Computed values

Within GLLB-SC, GeSiO₄ (Cmmm) (biaxial ε∥ = +2%, (001) plane) is found to have a computed energy band gap of 5.25 eV.

Ba₃MoO₆ (C2/m) was studied in AK13, where its direction-averaged hole mass mh (harmonic mean) equals 2.205 mₑ.

Within optB86b-vdW, Ruddlesden-Popper Sr₃Fe₂O₆ (remark: not the ground state) is found to have an electronic DOS in a window of about ±0.4 eV centered on the Fermi energy of 0.447 states/eV per atom, a degree of spin polarisation around EF of -68.23 % and a maximum site-projected spin moment of 3.392 Bohr magnetons.

Within HSE06 hybrid DFT, MgYScCo₂ (I4̄m2) is found to have a ΔEf of 0.22 eV per atom.

YScPd₂ (Fm3̄m) was studied in DFT (PBEsol) (remark: without LO-TO splitting), where its highest optical phonon frequency at Γ equals 206 cm-1.

Within HSEsol, RbCrF₆ (R3̄) (biaxial ε∥ = -1.2%, (0001) plane) is found to have a mean atomic volume of 15.2 Å3/atom.

Within OFR2, Zr₆NiGa₂ (P6̄2m) (at p = 4 GPa) is found to have a mean atomic volume of 18.9 Å3/atom.

Y6Ge3Se2S (C2/m) (+1.5% biaxial strain in the (001) plane, other dimensions held) was studied in r2SCAN meta-GGA, where its wavenumber of the lowest-lying optical phonon at the Brillouin zone centre (negative if imaginary) equals 103.4 cm-1.

V₂HfWS₈ (Pmm2) (lattice fixed to that of V₂TiWS₈) was studied in r2SCAN+D3(BJ), where its electronic DOS in a window of about ±0.4 eV centered on the Fermi energy equals 0.330 states/eV per atom, its degree of spin polarisation around EF equals 25.72 % and its maximum site-projected spin moment equals 0.919 Bohr magnetons.

Na2CaSnSTe3 (Cm) was studied in DFT (PBEsol), where its ΔEf equals -0.78 eV per atom.

Within r2SCAN meta-GGA, AgAuCaGeTe₄ (I4̄) is found to have a density of 5.663 g/cm³, a mean nearest-neighbour (NN) spacing of 2.723 Å, an a-axis length of 6.435 Å, a c lattice constant of 13.14 Å and an average distance from the Ca site to its 4 nearest neighbors of 3.046 Å.

Within PET-OMAD-S+D3(BJ) (machine-learned potential), SnCl₃ (R3̄) is found to have a wavenumber of the lowest-lying optical phonon at the Brillouin zone centre (negative if imaginary) of 23.10 cm-1.